DFT results

Compound & Space group & Case & Functional & Remark & Result \\
\hline
LiCu₂VS₄ & P-42m & - & r2SCAN meta-GGA & doubtful & CBM effective mass 2.99 mₑ \\
ZnIn₂GeO₆ & P-3m1 & in the ZnGa₂GeO₆ lattice & MACE-MPA-0+D3(BJ) (machine-learned potential) & without LO-TO splitting & ω_max(Γ) 688 cm-1 \\
Sn₂SiGeO₈ & I-4m2 & - & r2SCAN meta-GGA & - & static relative permittivity 14.1 \\
Cu₂Zn₃ & P-3m1 & - & DFT (PBEsol) & - & bulk resistivity × MFP, c direction 7.410 10⁻¹⁶ Ω m² \\
CaMgPO₄F & C2/c & - & r2SCAN+D4 & without LO-TO splitting & ω_max(Γ) 1072 cm-1 \\
Cu₃Sn₄ & C2/m & in the Au₃Sn₄ lattice & DFT (PBEsol) & without LO-TO splitting & ω_max(Γ) 133 cm-1 \\
Sr₃CdIn₂ & P4/mmm & - & SG4 & - & volume per atom 32.2 Å³/atom \\
TeO3 & R-3c & at 4 GPa & DFT (PBEsol) & - & elastic stiffness c44 172.1 GPa; Poisson's ratio (Voigt–Reuss–Hill average) 0.158; isotropic aggregate VP 6.325 km/s; vt (polycrystal) 4.031 km/s; ΘD (elastic) 589.0 K \\
YBO₂Se & Cmc2₁ & - & SevenNet-l3i5 (machine-learned potential) & - & volume per atom 20.1 Å³/atom \\
Ti₂V₂Au & I4/mmm & - & DFT (PBEsol) & - & elastic stiffness c33 193.3 GPa; elastic stiffness c44 47.35 GPa; direction-averaged ωp 3.937 eV; unscreened plasma energy in the basal plane 4.310 eV; ωp ∥ c 3.058 eV; direction-averaged resistivity scaling figure of merit (ρ0λ) 9.709 10⁻¹⁶ Ω m² \\
Sr₂IrRhN₂ & Pmmm & - & DFT-LDA & - & enthalpy of formation -0.77 eV atom⁻¹ \\
rock-salt BaTe & Fm-3m & +3% biaxial strain in the (110) plane, other dimensions held & PET-OMat-S (machine-learned potential) & - & E(ε) − E(0) 15.12 meV atom⁻¹; direction-averaged in-plane stress σip (positive for tension) 1.713 GPa \\